Calculated properties

| compound | space group | functional | result |
|---|---|---|---|
| C11H14BCoF4 | Cc | r²SCAN+rVV10 | average Bader volume of Co 9.5 Å³; average Bader volume of B 1.0 Å³; average Bader volume of C 10.4 Å³; average Bader volume of H 5.8 Å³; average Bader volume of F 15.4 Å³ |
| Sr$_3$In$_2$GeSi | No. 44 | r2SCAN meta-GGA | average Bader volume of Sr 22.1 Å³; average Bader volume of In 32.8 Å³; average Bader volume of Ge 40.7 Å³; average Bader volume of Si 40.2 Å³ |
| MnTa$_4$S$_{10}$ | No. 160 | r²SCAN+rVV10 | average Bader volume of Mn 9.5 Å³; average Bader volume of Ta 12.6 Å³; average Bader volume of S 22.9 Å³ |
| Ti$_2$NH | No. 156 | r2SCAN meta-GGA | average Bader volume of Ti 10.4 Å³; average Bader volume of N 11.3 Å³; average Bader volume of H 6.1 Å³ |
| Y$_4$Co$_3$Ni | No. 25 | r2SCAN meta-GGA | average Bader volume of Y 17.5 Å³; average Bader volume of Co 23.9 Å³; average Bader volume of Ni 24.0 Å³ |
| V$_5$Au | No. 65 | r2SCAN meta-GGA | average Bader volume of V 12.5 Å³; average Bader volume of Au 21.9 Å³ |
| Hf$_2$ZrNi$_2$Pd$_2$As$_4$ | No. 6 | r2SCAN meta-GGA | average Bader volume of Hf 13.8 Å³; average Bader volume of Zr 13.5 Å³; average Bader volume of Ni 12.7 Å³; average Bader volume of Pd 18.4 Å³; average Bader volume of As 20.9 Å³ |
| Hf$_3$Ni$_3$Sb$_4$ | No. 220 | r2SCAN meta-GGA | average Bader volume of Hf 14.7 Å³; average Bader volume of Ni 14.8 Å³; average Bader volume of Sb 24.1 Å³ |
| Nb2NiZn3 | P63/mmc | r2SCAN meta-GGA | average Bader volume of Nb 16.1 Å³; average Bader volume of Ni 13.8 Å³; average Bader volume of Zn 13.1 Å³ |
| Sr$_2$PtGa$_3$ | No. 25 | r2SCAN meta-GGA | average Bader volume of Sr 19.9 Å³; average Bader volume of Pt 32.4 Å³; average Bader volume of Ga 25.7 Å³ |
| Mg$_2$RhGa | No. 194 | r2SCAN meta-GGA | average Bader volume of Mg 6.8 Å³; average Bader volume of Rh 35.4 Å³; average Bader volume of Ga 20.9 Å³ |
| Sr$_3$Co$_2$RhO$_9$ | No. 5 | r²SCAN+U | average Bader volume of Sr 15.6 Å³; average Bader volume of Co 7.3 Å³; average Bader volume of Rh 9.4 Å³; average Bader volume of O 12.1 Å³ |
| Ba$_3$TiIr$_2$O$_9$ | No. 194 | r2SCAN meta-GGA | average Bader volume of Ba 21.3 Å³; average Bader volume of Ti 7.0 Å³; average Bader volume of Ir 11.8 Å³; average Bader volume of O 11.9 Å³ |
| Ti$_7$O$_{13}$ | No. 2 | r²SCAN+U | average Bader volume of Ti 7.2 Å³; average Bader volume of O 12.5 Å³ |
| K$_3$In$_2$As$_3$ | No. 64 | r²SCAN+rVV10 | average Bader volume of K 23.6 Å³; average Bader volume of In 22.5 Å³; average Bader volume of As 43.6 Å³ |
| CrPaAsO$_6$ | No. 163 | r²SCAN+U | average Bader volume of Cr 7.8 Å³; average Bader volume of Pa 15.4 Å³; average Bader volume of As 9.1 Å³; average Bader volume of O 12.0 Å³ |
| YbTc$_2$O$_8$ | No. 164 | r²SCAN+rVV10 | average Bader volume of Yb 13.6 Å³; average Bader volume of Tc 10.8 Å³; average Bader volume of O 16.0 Å³ |
| PbInCl$_3$ | No. 148 | r²SCAN+rVV10 | average Bader volume of Pb 26.3 Å³; average Bader volume of In 30.0 Å³; average Bader volume of Cl 31.2 Å³ |
| C$_{12}$H$_4$F$_4$I$_2$N$_2$ | No. 2 | r²SCAN+rVV10 | average Bader volume of C 9.7 Å³; average Bader volume of H 6.2 Å³; average Bader volume of N 19.0 Å³; average Bader volume of I 41.8 Å³; average Bader volume of F 15.3 Å³ |
| AgCoPO$_4$ | No. 2 | r²SCAN+U | average Bader volume of Ag 18.0 Å³; average Bader volume of Co 9.7 Å³; average Bader volume of P 2.7 Å³; average Bader volume of O 12.9 Å³ |
| C$_{24}$H$_{24}$F$_6$PS$_{16}$ | No. 2 | r²SCAN+rVV10 | average Bader volume of C 9.3 Å³; average Bader volume of H 6.1 Å³; average Bader volume of P 2.2 Å³; average Bader volume of S 23.6 Å³; average Bader volume of F 15.3 Å³ |
| Zr$_2$Mn | No. 12 | r2SCAN meta-GGA | average Bader volume of Zr 20.1 Å³; average Bader volume of Mn 21.7 Å³ |
| SrFeBP$_2$O$_8$(OH)$_2$ | No. 15 | r²SCAN+U | average Bader volume of Sr 16.4 Å³; average Bader volume of Fe 7.5 Å³; average Bader volume of H 1.5 Å³; average Bader volume of B 1.1 Å³; average Bader volume of P 2.8 Å³; average Bader volume of O 14.7 Å³ |
| YZr$_2$ | No. 63 | r2SCAN meta-GGA | average Bader volume of Y 21.1 Å³; average Bader volume of Zr 28.8 Å³ |
| Y$_3$CuIn$_3$Ge$_2$ | No. 189 | r2SCAN meta-GGA | average Bader volume of Y 16.9 Å³; average Bader volume of Cu 17.7 Å³; average Bader volume of In 24.4 Å³; average Bader volume of Ge 28.3 Å³ |
| Na$_3$Mg$_2$SbSe$_6$ | No. 12 | r2SCAN meta-GGA | average Bader volume of Na 9.7 Å³; average Bader volume of Mg 6.2 Å³; average Bader volume of Sb 17.6 Å³; average Bader volume of Se 36.8 Å³ |
| HoCd$_2$ | No. 191 | r2SCAN meta-GGA | average Bader volume of Ho 19.0 Å³; average Bader volume of Cd 26.1 Å³ |
| SrBi$_3$ | No. 71 | r²SCAN+rVV10 | average Bader volume of Sr 20.5 Å³; average Bader volume of Bi 36.2 Å³ |
| NdMgSn | No. 139 | r2SCAN meta-GGA | average Bader volume of Nd 24.1 Å³; average Bader volume of Mg 11.9 Å³; average Bader volume of Sn 46.2 Å³ |
| CaPt$_2$Ga | No. 166 | r2SCAN meta-GGA | average Bader volume of Ca 13.2 Å³; average Bader volume of Pt 23.0 Å³; average Bader volume of Ga 13.3 Å³ |
| ScNiPt$_2$ | No. 123 | r2SCAN meta-GGA | average Bader volume of Sc 9.1 Å³; average Bader volume of Ni 11.9 Å³; average Bader volume of Pt 19.0 Å³ |
| BaCaNiF$_7$ | No. 14 | r²SCAN+U | average Bader volume of Ba 23.8 Å³; average Bader volume of Ca 11.6 Å³; average Bader volume of Ni 7.1 Å³; average Bader volume of F 13.9 Å³ |